DFT results

## OH-terminated amorphous SiO2 (4.1 OH nm⁻²), reaction O-H* + HfCp2Cl2 → O-Hf(C5H5)2Cl* + HCl (HfCp2Cl2 = dichlorobis(cyclopentadienyl)hafnium), 1.45 nm² cell, gas at 10 Pa
transition-state theory on rev-vdW-DF2//r²SCAN+rVV10 results
remark: this method missed its lab check on sticking probabilities; a lower path may exist; one patch of a glass that a learned potential made; the adsorbed and transition states count from slightly different forms of the surface; the slab has a lower form
log10 of the net rate per site in s⁻¹, ignoring competing reactions (150 °C): 0.2
log10 of the net rate per site in s⁻¹, ignoring competing reactions (250 °C): -0.4
log10 of the net rate per site in s⁻¹, ignoring competing reactions (350 °C): -0.9
log10 of the net rate per site in s⁻¹, ignoring competing reactions (450 °C): -1.2

## clean TiN(100) surface, reaction Ru(EtCp)(dmpd) → Ru(EtCp)* + dmpd* (Ru(EtCp)(dmpd) = (2,4-dimethylpentadienyl)(ethylcyclopentadienyl)ruthenium) at a full inhibitor layer of butylphosphonic acid (bound by BuPO3H2 → PC4H10O3* + ½ H2; 5.6 per nm²), less one molecule per cell,, 1.78 nm² cell, gas at 10 Pa
transition-state theory on r²SCAN+rVV10 results
remark: not checked against measurements; a surface atom is drawn up, over an unknown barrier; from a constrained structure, not a true saddle; its electronic state is in doubt; the final products' energy is unknown; with estimated vibrations
log10 of the net rate per site in s⁻¹, ignoring competing reactions (150 °C): -88.6
log10 of the net rate per site in s⁻¹, ignoring competing reactions (250 °C): -71.9
log10 of the net rate per site in s⁻¹, ignoring competing reactions (350 °C): -60.6

## amorphous Si3N4 with 4.3 NH2 and 4.3 NH per nm², reaction N-[C3H7Cl2Si]* + HfCl4 → N-HfCl3* + [C3H7Cl2Si]Cl at a full inhibitor layer of trichloro(propyl)silane (bound by Si(nPr)Cl3 + H* → SiC3H7Cl2* + HCl; 2.6 per nm²), less one molecule per cell,, 1.16 nm² cell, gas at 10 Pa
transition-state theory on optB88-vdW//r²SCAN+rVV10 results
remark: not checked against measurements; an unconfirmed saddle; its edge-sharing tetrahedra may be unusually reactive; one patch of a glass that a learned potential made; the slab has a lower form; with estimated vibrations
log10 of the net rate per site in s⁻¹, ignoring competing reactions (150 °C): -13.7
log10 of the net rate per site in s⁻¹, ignoring competing reactions (250 °C): -11.4
log10 of the net rate per site in s⁻¹, ignoring competing reactions (350 °C): -9.9

## OH-terminated amorphous Al2O3 (7.2 OH nm⁻²), reaction OH* + benzotriazole → C6H4N3* + H2O, 1.11 nm² cell, gas at 10 Pa
transition-state theory on ωB97M-V//r²SCAN+rVV10 results
remark: r2SCAN+rVV10 missed its lab check on sticking probabilities; a higher saddle may lie on the way; includes a surface proton's move; one patch of a glass that a learned potential made; other bonds change too; the slab has a lower form
log10 of the net rate per site in s⁻¹, ignoring competing reactions (150 °C): 3.5
log10 of the net rate per site in s⁻¹, ignoring competing reactions (250 °C): 4.3
log10 of the net rate per site in s⁻¹, ignoring competing reactions (350 °C): 4.2
log10 of the net rate per site in s⁻¹, ignoring competing reactions (450 °C): 4.0

## bare Ru(0001) slab, reaction [C2H3O2]* + Hf(OtBu)4 → OtBu* + [C2H3O2]Hf(OtBu)3* (Hf(OtBu)4 = tetrakis(tert-butoxo)hafnium) at a full inhibitor layer of acetic acid (bound by AcOH → C2H3O2* + ½ H2; 7.6 per nm²), 1.57 nm² cell, gas at 10 Pa
transition-state theory on optB88-vdW//r²SCAN+rVV10 results
remark: not checked against measurements; a surface atom is drawn up, over an unknown barrier; from a constrained structure, not a true saddle; its electronic state is in doubt; the final products' energy is unknown; with estimated vibrations
log10 of the net rate per site in s⁻¹, ignoring competing reactions (150 °C): -73.0
log10 of the net rate per site in s⁻¹, ignoring competing reactions (250 °C): -60.1
log10 of the net rate per site in s⁻¹, ignoring competing reactions (350 °C): -51.2

## bare W(110), reaction [C5H14NSi]* + AlMe3 → Me* + [C5H14NSi]AlMe2* (AlMe3 = trimethylaluminium) at a full inhibitor layer of (dimethylamino)trimethylsilane (bound by SiMe3(NMe2) → SiC5H14N* + ½ H2; 2.0 per nm²), 1.48 nm² cell, gas at 10 Pa
transition-state theory on optB88-vdW//r²SCAN+rVV10 results
remark: not checked against measurements; from a constrained structure, not a true saddle; other bonds change too; the product can fall back, so it assumes a further step that takes 1 s; with estimated vibrations
log10 of the net rate per site in s⁻¹, ignoring competing reactions (150 °C): -0.1
log10 of the net rate per site in s⁻¹, ignoring competing reactions (250 °C): -2.9
log10 of the net rate per site in s⁻¹, ignoring competing reactions (350 °C): -4.9

## OH-terminated amorphous HfO2 (6.7 OH nm⁻²), reaction [CH3O3S]* + HfCl4 → Cl* + [CH3O3S]HfCl3* at a full inhibitor layer of methanesulfonic acid (bound by MeSO3H + OH* → CH3SO3* + H2O; 4.2 per nm²), less one molecule per cell,, 1.19 nm² cell, gas at 10 Pa
transition-state theory on rev-vdW-DF2//r²SCAN+rVV10 results
remark: not checked against measurements; one patch of a glass that a learned potential made; other bonds change too; the product can fall back, so it assumes a further step that takes 1 s; the reference layer relaxed to a lower form; with estimated vibrations
log10 of the net rate per site in s⁻¹, ignoring competing reactions (150 °C): -8.1
log10 of the net rate per site in s⁻¹, ignoring competing reactions (250 °C): -9.1
log10 of the net rate per site in s⁻¹, ignoring competing reactions (350 °C): -9.8